DFT results

When Ag on Hf's site in monoclinic HfO2 [P21/c] (charge -1) is calculated with r²SCAN, the q_Bader(O) at 2.0 Å from the defect centre (mean of 2 atoms, lower-valued of 2 distinct sets there) is -1.19 e, the O Bader charge averaged over 2 atoms of the type with the higher signed value among 2 types 2.0 Å from the defect center is -1.11 e, the O Bader charge (one atom, 2.8 Å from the defect center) is -1.23 e, the O Bader charge (one atom, 2.9 Å from the defect center) is -1.29 e, the O Bader charge (one atom, 3.0 Å from the defect center) is -1.31 e and the Hf Bader charge (one atom, 3.0 Å from the defect center) is 2.64 e.
When the gas-phase protolysis NbF5 + HI → NbF4I + HF is calculated with PW6B95-D3(BJ)//ωB97X-D3(BJ) (remark: the same calculation in ωB97M-V missed its lab check on activation energies), the enthalpic barrier at 298 K from infinitely separated reactants along the singlet reaction path is 42.6 kJ/mol.
When the reaction O-H* + GeH4 → O-GeH3* + H2 on a-Al₂O₃ with a surface OH coverage of 7.2 per nm² (1.11 nm² supercell, gas pressure 10 Pa) is calculated with transition-state theory on optB88-vdW//r2SCAN+rVV10 (remark: r2SCAN+rVV10 missed its lab check on sticking probabilities; a higher saddle may lie on the way; a lower path may exist; one patch of a glass that a learned potential made; other bonds change too; the slab has a lower form), the log10(k_−1/s⁻¹) for the reverse step at 250 °C is -6.0 and the log10 γ (γ = reaction probability per collision) at 250 °C is -15.8.
We ran HSE06 (partly with r2SCAN force constants) + T-matrix and Boltzmann transport on the point defect Ga_{B} in zinc-blende boron monophosphide (defect conc. 1E20/cm³, charge 0) (remark: the same calculation in r2SCAN missed its lab check) and found that its average inverse phonon lifetime due to defects at 1.5 THz is 0.16 ns⁻¹, its average inverse phonon lifetime due to defects at 2 THz is 0.61 ns⁻¹, its average inverse phonon lifetime due to defects at 3 THz is 5.5 ns⁻¹, its average inverse phonon lifetime due to defects at 4 THz is 72 ns⁻¹, its average inverse phonon lifetime due to defects at 6 THz is 100 ns⁻¹ and its average inverse phonon lifetime due to defects at 8 THz is 100 ns⁻¹.
We ran r2SCAN-D4//ωB97X-D3(BJ) on the electron-induced dipolar dissociation of gaseous CHClBrI into Br⁻ and CHClI⁺ (remark: not checked against measurements) and found that its thermochemical reaction threshold ΔE(0 K) is 7.06 eV.
When a Ga atom (bonded to 4 O; 3.62 Å from the defect) at interstitial H (charge -1; as a hydroxyl; nearest metals Ga at 2.4 Å, In at 2.8 Å, In at 2.8 Å, Ga at 2.9 Å and Zn at 2.9 Å) in amorphous InGaZnO4 of low density (5.53 g/cm³) is calculated with LAK on r2SCAN geometries (remark: such values missed their lab check; a learned potential made the glass; it may ionize in a larger cell; metals trap two of the electrons, and in HSE06 such forms are almost never as stable as charge +1; includes a lasting rearrangement of the glass; the sign means little, as η is near 1), the nuclear quadrupole coupling constant C_Q of ⁷¹Ga is 14.9 MHz.
We ran transition-state theory on optB88-vdW//r2SCAN+rVV10 on tetraisopropoxohafnium adsorbed on a full inhibitor layer of (dimethylamino)trimethylsilane (bound by SiMe3(NMe2) + H* → SiC3H9* + C2H7N; 2.8 per nm²), less one molecule per cell, on a-SiO₂ with a surface OH coverage of 4.1 per nm² (1.45 nm² supercell, gas pressure 10 Pa) (remark: not checked against measurements; crowded by its periodic images; one patch of a glass that a learned potential made; the slab has a lower form; with estimated vibrations) and found that its log10 of the equilibrium site occupancy (fraction of sites) by the intact molecule at 250 °C, neglecting reactions is -4.5.
When Rh(CH3NC(CH3)NCH2)(CO)2 adsorbed on Rh(111) precovered with 23.5 B per nm² (surface cell area 1.57 nm²) is calculated with RPBE//rev-vdW-DF2 (remark: the same calculation in rev-vdW-DF2 missed its lab check on clean surfaces; the surface itself rearranges; the layer rearranges into a lower form than its reference; an adsorbed state may be short-lived; a bond is so stretched that an adsorbate may be little more than its pieces; a ligand is bound by another atom than usual; the search may have missed a lower arrangement of the layer; it binds differently on the clean surface), the ΔE_ads relative to the clean surface (positive = weaker adsorption) is -0.73 eV.
We ran transition-state theory on optB88-vdW//r2SCAN+rVV10 (no better than guessing on published processes) on the initial uptake of tricarbonyl(trimethylenemethane)ruthenium after the inhibitor N,N-dimethylaniline (100 Pa; a layer with a one-molecule gap in each cell wherever it stays) on bare Ru(0001) vs. methylated amorphous SiO₂ standing in for SiOCH, σ(Si-CH₃) = 2.8 nm⁻², σ(OH) = 1.4 nm⁻² (under 10 Pa of precursor) (remark: r2SCAN+rVV10 missed its lab check on sticking probabilities; first steps on ideal surfaces, not a film's selectivity; one patch of a glass that a learned potential made; the slab may have a lower form; this approach missed its lab check on selectivity; uptake on Ru(0001) may be too high; uptake on SiOCH may be too low) and found that its lg of the substrate-to-substrate uptake rate ratio, Ru(0001) divided by SiOCH, T = 150 °C is 8.2.
We ran RPBE//rev-vdW-DF2 on SiI₃ on Si-terminated tetragonal MoSi₂(112) at an initial Si adatom coverage of 7.3 × 10¹⁴ cm⁻² (surface cell area 1.24 nm²) (remark: the same calculation in rev-vdW-DF2 missed its lab check on clean surfaces; the surface itself rearranges; the layer rearranges into a lower form than its reference; the search may have missed a lower arrangement of the layer) and found that its E_f [HI(g)/SiH₄(g)/H₂(g) reference] is -2.06 eV and its ΔE_ads relative to the clean surface (positive = weaker adsorption) is 0.34 eV.
When Cl–H bond scission of HCl* to Cl* + H* over the Al/Ni termination of NiAl(110) is calculated with harmonic transition-state theory on rev-vdW-DF2 (remark: this method missed its lab check on barriers), the log10 k_fwd (s⁻¹) at 200 °C is 11.6, the log10 k_fwd (s⁻¹) at 300 °C is 11.8, the log10 k_fwd (s⁻¹) at 400 °C is 11.9, the log10 of the reverse rate coefficient in s⁻¹ per surface site at 300 °C, for unit coverages of the reacting species is 3.3 and the log10 of the reactive uptake coefficient per gas-surface collision at T = 300 °C is -0.4.
When the band of the symmetric stretch of H bonded to two Si (one mode per cell) at the reacting site after the step Si2H6(g) → Si2H5* + H* (at the two atoms of one dimer (bare Si and bare Ge)) on adsorbate-free Si(001)-(2x1) (cell area 2.4 nm²) is calculated with r2SCAN+rVV10 (remark: the product may have lower forms), the harmonic normal-mode frequency is 992 1/cm and the harmonic wavenumber ν̃ of the deuterated analogue (D instead of H) is 712 1/cm.
We ran PBEsol on r2SCAN geometries on Cu_i in amorphous MgSiO₃ (charge state q = +1, electron chemical potential at midgap, average over the cells' most stable sites) (remark: not checked against measurements; a learned potential made the glass; the glass settled further in some cells) and found that its solution energy referenced to bulk Cu is 0.89 eV and its solution energy with a gas-phase Cu atom as reference is -3.18 eV.
We ran r2SCAN+rVV10 on the reaction Hf-O + H2O → Hf-OH + H-O of one molecule with one Hf-O bond in non-crystalline Hf₂Si₂O₅N₂ (before reaction, with the molecule by one 2.21 Å bond chosen for a low TS, which joins the attacked Hf (6 O neighbours) and the leaving O (3 Hf neighbours, at 99° and 137° to the bond)) (remark: a learned potential made the glass; other bonds change too) and found that its Bader effective charge of the Hf being attacked is 2.65 e, its Bader charge q(O) of the leaving atom is -1.28 e, its AIM charge on the oxygen atom from the reactant molecule is -1.34 e and its Bader charge of the transferred hydrogen is 0.67 e.
When Ru(CH₂CHCHCH)_ads → Ru_ads + CH₂CHCHCH_ads on ruthenium (10-15) is calculated with rev-vdW-DF2, the Ru–C distance in the transition state, breaking bond is 2.61 Å, the rigid-slab imaginary frequency at the first-order saddle point, given as a positive number is 145 1/cm, the Q_ads^TS (Bader, net) is -0.61 e and the ZPE difference between transition state and initial state is -0.05 eV.
When an In atom (bonded to 6 O; 3.39 Å from the defect) at interstitial H (charge +1; as a hydroxyl; nearest metals In at 2.5 Å, In at 2.7 Å, Ga at 2.7 Å, In at 2.8 Å and In at 2.9 Å) in amorphous In-Ga-Zn oxide (In:Ga:Zn = 10:1:1) is calculated with r²SCAN (remark: such values missed their lab check, which had only other elements; a learned potential made the glass; includes a lasting rearrangement of the glass), the C_Q(¹¹⁵In) is -123 MHz and the ηQ is 0.58.
We ran LAK on r2SCAN geometries on an O atom (neighbours In at 2.10 Å (which has 6 O), Zn at 2.17 Å (5 O), In at 2.29 Å (5 O), In at 2.35 Å (4 O); 2.88 Å from the defect) at an O vacancy (charge +1; the missing O was bonded to 2 In and 2 Zn; nearest metals In at 2.3 Å, In at 2.3 Å, Zn at 2.7 Å, Zn at 3.1 Å and In at 3.7 Å) in amorphous 2:1:2 indium-gallium-zinc oxide (remark: not checked against measurements; a learned potential made the glass; it may ionize in a larger cell; this form is never the stable one in HSE06) and found that its Fermi contact coupling A_iso of ¹⁷O is -78.0 MHz, its principal ¹⁷O hyperfine coupling constant of smallest magnitude is -69.0 MHz, its intermediate-magnitude ¹⁷O A-tensor principal component is -70.0 MHz and its largest-magnitude principal component of the oxygen-17 hyperfine interaction is -94.0 MHz.
We ran LAK on r2SCAN geometries on an O atom (neighbours Ga at 1.86 Å (which has 4 O), In at 2.04 Å (5 O), In at 2.13 Å (6 O); 3.12 Å from the defect) at an O vacancy holding one H (charge -1; as H on metal; the missing O was bonded to 2 In and 1 Ga; nearest metals In at 1.8 Å, In at 2.2 Å, Ga at 2.9 Å, Ga at 3.2 Å and Ga at 3.2 Å) in amorphous In-Ga oxide (In:Ga = 2:1) (remark: such values missed their lab check; a learned potential made the glass; it may ionize in a larger cell; metals trap two of the electrons, and in HSE06 such forms are almost never as stable as charge +1) and found that its nuclear quadrupole coupling constant C_Q of ¹⁷O is 4.96 MHz and its ηQ is 0.81.
We ran rev-vdW-DF2 on Al(EtCp) adsorbed on Al/Co-terminated CoAl(110) and found that its smallest bond length between Al of the adsorbate and Co of the surface is 2.38 Å, its d_min(Al_ads-Al_surf) is 2.79 Å, its d_max(C-C) within the adsorbate is 1.53 Å and its d_max(Al-C) within the adsorbate is 2.29 Å.
We ran r²SCAN on interstitial Cl in α-AlF3 [R-3c] and found that its d_min(Cl–F), q = +2 is 1.83 Å, its d_min(Cl–F), q = +1 is 1.88 Å and its d_min(Cl–F), q = 0 is 2.27 Å.
When the H₃PO₄-assisted Si-N hydrolysis step in aqueous etching of SiCN (modeled by the Si(NH₂)₃-NHSi(CH₃)₃ cluster) (explicit solvation by 3 further H2O, 1 mol/L etchant, second pathway other than the lowest identified, proceeding associatively) is calculated with ωB97M-V/SMD//B3LYP-D4 (remark: this method missed its lab check; ωB97M-V's Si-N barriers are far below those from measured etch rates), the Δ‡G at 25 °C (greatest increase from the reactants or any preceding local minimum) is 91.9 kJ/mol.
We ran r²SCAN on an O atom (bonded to 3 In and 1 Ga; 2.94 Å from the defect) at interstitial H (charge -1; as H on metal; nearest metals Ga at 1.6 Å, In at 1.9 Å, Ga at 2.7 Å, Zn at 3.1 Å and Ga at 3.2 Å) in amorphous 2:2:1 indium-gallium-zinc oxide (remark: such values missed their lab check; a learned potential made the glass; usually not the lowest form at this charge; the sign means little, as η is near 1) and found that its nuclear quadrupole coupling constant C_Q of ¹⁷O is 2.99 MHz and its ηQ is 0.93.
When the reaction NH3(g) + H* → NH2* + H2(g) (exchange with a surface group; the two bonds swap partners) at a surface C atom at a step's edge on step-and-terrace 4H-SiC(0001) surface, H-covered, with a step height of one bilayer (2.62 nm² surface cell) is calculated with RPBE//r2SCAN+rVV10 (remark: not checked against measurements), the overall reaction energy, from separated reactants to separated products is 1.74 eV.
We ran PBE0-D3(BJ)//ωB97X-D3(BJ) on electron-impact ion-pair formation from gas-phase RuH₂(PF₃)₃ yielding rearranged RuH₂(PF₃)₂⁺ and the PF₃⁻ anion (remark: not checked against measurements) and found that its thermochemical reaction threshold ΔE(0 K) is 10.26 eV.
When an ordered monolayer of the phosphonic acid C4H11O3P (R-PO(OH)2 → RPO3H* + ½ H2, R = butyl) on bare Cu(111) (4.55 molecules per nm², 1 per cell) is calculated with rev-vdW-DF2, the n(gauche) for the tail bonds is 0 per cell, the average number of bonds anchoring the adsorbate to the surface is 3 per molecule and the avg. bond length, adsorbate O to substrate Cu is 2.17 Å.
We ran r²SCAN on a Zn atom (bonded to 5 O; to 6 O without the defect; 3.11 Å from the defect) at interstitial H (charge -1; as a hydroxyl; nearest metals Zn at 2.5 Å, Ga at 2.9 Å, In at 2.9 Å, Ga at 2.9 Å and In at 3.0 Å) in amorphous 3:1:2 indium-gallium-zinc oxide (remark: not checked against measurements; a learned potential made the glass; it may ionize in a larger cell; metals trap two of the electrons, and in HSE06 such forms are almost never as stable as charge +1; without the cell's charged background, about 0.2 eV higher per unit of positive charge; with the core hole its sign may differ) and found that its Zn 1s BE shift (initial state only) vs. mean Zn BE of the defect-free film is 0.00 eV and its ΔEB(Zn 1s, initial state) with respect to the same site in the defect-free cell is 0.34 eV.
We ran HSE06 on r2SCAN geometries on an O atom (neighbours Ga at 1.84 Å (which has 3 O), Zn at 1.93 Å (4 O), In at 2.15 Å (5 O); 3.18 Å from the defect) at an O vacancy (charge +1; the missing O was bonded to 2 In, 1 Ga and 1 Zn; nearest metals Ga at 2.0 Å, Zn at 2.5 Å, In at 2.7 Å, In at 3.1 Å and In at 3.6 Å) in amorphous 3:2:1 indium-gallium-zinc oxide (remark: a learned potential made the glass; it may ionize in a larger cell; this form is never the stable one in HSE06) and found that its s-channel spin population in the atom's projector augmented-wave sphere is 0.008 electrons and its α minus β p-electron population in the atom's PAW sphere is 0.040 electrons.
When the reaction aniline → C6H7N(H)* (in which the surface's O-H bond parts, with what it took from the surface in brackets) on amorphous MoO₃ with 4.1 × 10¹⁴ OH/cm² (model of Mo native oxide) (1.46 nm² supercell, gas pressure 10 Pa) is calculated with transition-state theory on rev-vdW-DF2//r2SCAN+rVV10 (remark: this method missed its lab check on sticking probabilities; an electron probably moves on adsorption; no saddle was found; one patch of a glass that a learned potential made; the adsorbed molecule is an ion), the log10 of the site-normalized forward reaction rate in s⁻¹ at 250 °C, treating the reaction as irreversible is 4.4.
When wurtzite GaN doped with Ge (6.25% of cation sites), charge-compensated by cation vacancies (2.08% of cation sites) (no applied stress, one quasirandom Ga₄₄Ge₃N₄₈ supercell, single-domain homogeneous reversal by way of the h-BN-type structure) is calculated with PBEsol (remark: not checked against measurements), the polarization switching barrier is 430.0 meV per formula unit, the energy difference between the reversed and initial states at fixed dopant positions is -0.1 meV per formula unit and the ferroelectric polarization Ps along c, half of the total reversal 2P_s is 134.3 μC/cm².
We ran optB88-vdW//r2SCAN+rVV10 on the reaction Hf(OtBu)4 → Hf(OtBu)3* + OtBu* (Hf(OtBu)4 = tetrakis(tert-butoxo)hafnium) at a full inhibitor layer of butanethiol (bound by BuSH → C4H9* + S* + ½ H2; 2.7 per nm²), less one molecule per cell, on W(110) (clean surface) (1.48 nm² supercell) (remark: not checked against measurements; the inhibitors move aside, over an unknown barrier) and found that its reaction energy before product desorption, relative to the separated reactants is -0.55 eV.
When the point defect Ir_{Ti} in C54-titanium disilicide is calculated with r²SCAN (remark: not checked against measurements), the V_rel is -4.9 Å^3, the strain derivative of the formation energy under tensile biaxial strain in the (001) plane is 73 meV/% and the slope of defect formation energy vs. axial tensile strain, uniaxial stress in the [100] direction is 53 meV/%.
We ran PBEsol + defect scattering theory on the point defect Pt_{Al} in platinum dialuminide (PtAl₂) [Fm-3m, No. 225] (remark: not checked against measurements; spin-orbit coupling would change it) and found that its residual resistivity per atomic percent in the dilute limit is 7.32 μΩ cm per at.%.